Calculated properties

Compound & Symmetry & Method & Result \\
\hline
ScRh2Bi & Fm-3m, no. 225 & r²SCAN & electron occupation of the 3d subshell per scandium atom 1.8; Sc 3d-band center vs. EF (occupied states) -2.83 eV; electron occupation of the 4d subshell per rhodium atom 8.5; Rh 4d-band center vs. EF (occupied states) -2.66 eV; electron occupation of the 6s subshell per bismuth atom 1.6; Bi 6s-band center vs. EF (occupied states) -12.36 eV \\
Ta2Nb4C3S3 & C2/c, no. 15 & r²SCAN & electron occupation of the 3p subshell per sulfur atom 4.6; S 3p-band center vs. EF (occupied states) -5.87 eV \\
C18H10Cl2N2O2 & P-1, no. 2 & r2SCAN+rVV10 & electron occupation of the 2p subshell per carbon atom 2.6; DOS-weighted average of E − E_VBM over occupied C 2p states -5.63 eV; electron occupation of the 1s subshell per hydrogen atom 0.6; DOS-weighted average of E − E_VBM over occupied H 1s states -6.73 eV; electron occupation of the 2p subshell per oxygen atom 4.6; DOS-weighted average of E − E_VBM over occupied O 2p states -4.25 eV \\
LaAg4Al8 & I4/mmm, no. 139 & r²SCAN & electron occupation of the 3p subshell per aluminum atom 2.2; Al 3p-band center vs. EF (occupied states) -4.07 eV \\
ZrAs2Te & Pm, no. 6 & r2SCAN+rVV10 & electron occupation of the 5s subshell per tellurium atom 1.8; DOS-weighted average of E − E_VBM over occupied Te 5s states -10.96 eV; electron occupation of the 5p subshell per tellurium atom 4.4; DOS-weighted average of E − E_VBM over occupied Te 5p states -2.50 eV \\
LiZnBO3 & P-1, no. 2 & r²SCAN & electron occupation of the 3d subshell per zinc atom 9.9; DOS-weighted average of E − E_VBM over occupied Zn 3d states -4.16 eV; electron occupation of the 2p subshell per boron atom 1.0; DOS-weighted average of E − E_VBM over occupied B 2p states -4.53 eV; electron occupation of the 2p subshell per oxygen atom 5.2; DOS-weighted average of E − E_VBM over occupied O 2p states -2.91 eV \\
Y2CuZn2 & C2/m, no. 12 & r²SCAN & electron occupation of the 4d subshell per yttrium atom 2.4; Y 4d-band center vs. EF (occupied states) -1.73 eV; electron occupation of the 3d subshell per copper atom 9.7; Cu 3d-band center vs. EF (occupied states) -3.19 eV; electron occupation of the 3d subshell per zinc atom 9.9; Zn 3d-band center vs. EF (occupied states) -7.29 eV \\
KFeIrP2 & I-4m2, no. 119 & r²SCAN & electron occupation of the 3p subshell per potassium atom 6.0; K 3p-band center vs. EF (occupied states) -14.92 eV; electron occupation of the 3d subshell per iron atom 6.9; Fe 3d-band center vs. EF (occupied states) -2.52 eV; electron occupation of the 5d subshell per iridium atom 8.0; Ir 5d-band center vs. EF (occupied states) -4.03 eV \\
ZrPtZn2 & F-43m, no. 216 & r²SCAN & electron occupation of the 4d subshell per zirconium atom 3.7; Zr 4d-band center vs. EF (occupied states) -2.37 eV; electron occupation of the 5d subshell per platinum atom 9.0; Pt 5d-band center vs. EF (occupied states) -3.60 eV; electron occupation of the 3d subshell per zinc atom 10; Zn 3d-band center vs. EF (occupied states) -7.38 eV \\
La2Rh3PtP4 & P-4m2, no. 115 & r²SCAN & electron occupation of the 5d subshell per lanthanum atom 2.3; La 5d-band center vs. EF (occupied states) -3.15 eV; electron occupation of the 4f subshell per lanthanum atom 0.2; La 4f-band center vs. EF (occupied states) -2.19 eV; electron occupation of the 4d subshell per rhodium atom 8.3; Rh 4d-band center vs. EF (occupied states) -3.27 eV \\
CsSrHoCl6 & P312 & r2SCAN+rVV10 & electron occupation of the 5p subshell per cesium atom 6.0; DOS-weighted average of E − E_VBM over occupied Cs 5p states -5.38 eV; electron occupation of the 5d subshell per holmium atom 1.7; electron occupation of the 3p subshell per chlorine atom 5.6; DOS-weighted average of E − E_VBM over occupied Cl 3p states -0.79 eV \\
Ca6AgIn2 & P-3m1, no. 164 & r²SCAN & electron occupation of the 4d subshell per silver atom 9.9; Ag 4d-band center vs. EF (occupied states) -5.11 eV; electron occupation of the 5s subshell per indium atom 1.6; In 5s-band center vs. EF (occupied states) -5.30 eV; electron occupation of the 5p subshell per indium atom 3.9; In 5p-band center vs. EF (occupied states) -1.23 eV \\